Computed values

When PtCo4Pd [P3m1] is calculated with PBEsol+DMFT, the largest persistent d-electron local moment in the paramagnet is 1.164 μB, the maximum instantaneous local moment of a d shell is 1.751 μB and the quasiparticle mass enhancement factor m*/m_b is 2.524. We ran PET-OMAD-S (machine-learned potential) on Nb4 Zn3 [P6/mmm, hexagonal] and found that its C44 is 81.86 GPa, its Hill-averaged Poisson ratio is 0.276, its longitudinal acoustic velocity (polycrystalline average) is 5.502 km s⁻¹, its S-wave velocity of the polycrystalline material is 3.062 km s⁻¹ and its Debye temperature Θ_D from the average sound velocity is 405.1 K. We ran r²SCAN on As2 Pb1 Pd7 [I4/mmm, tetragonal] and found that its calculated bandgap is 0.00 eV. We ran LDA on TiNbN2 [P4/mmm] (-0.8% biaxial strain in the (001) plane) and found that its electronic density of states near the Fermi level (within about 0.2 eV) is 0.468 states/eV per atom, its Fermi velocity averaged over the Fermi surface is 7.745 10⁵ m/s and its average in-plane stress (σ_xx + σ_yy)/2 (tensile > 0) is -6.759 GPa. We ran r²SCAN on Mo1 S6 Se2 Sn3 [C2/m, monoclinic] (at 3 GPa) and found that its largest Sn–ligand distance in the first coordination shell is 2.677 Å and its relative volume change is -6.377 %. We ran PBEsol+DMFT on Cd2WNbN4 [P-6m2] (at 10 GPa) and found that its largest persistent d-electron local moment in the paramagnet is 0.251 μB, its maximum instantaneous local moment of a d shell is 1.571 μB and its quasiparticle mass enhancement factor m*/m_b is 1.177. We ran MS1 on cubic TiO2 [Fm-3m, cubic] and found that its formation energy per atom is -2.97 eV/atom. In the lab, TiO2 (rutile, P42/mnm) shows a formation enthalpy of -945 kJ/mol (298.15 K). When Hf3 O9 Pb2 Sr1 [Cmmm, orthorhombic] is calculated with r²SCAN, the calculated direct gap E_g,dir is 3.686 eV. When Y2AuPt3 [P4mm] (on the lattice of Y2AuAg3) is calculated with HSE12, the calculated bandgap is 0.00 eV. We ran vdW-DF2 on Cs1 Na1 S2 Zn1 [C2/c, monoclinic] and found that its harmonic mean of the directional hole effective masses is 0.822 m_e. We ran HSE06 on Co5CuTi6 [Cmmm] (on the lattice of Co5CuAl6) and found that its calculated bandgap is 0.00 eV. We ran HSE06 on stannite Cu2HgSiTe4 [I-42m, tetragonal] (at 3 GPa) and found that its relative volume change is -5.005 %.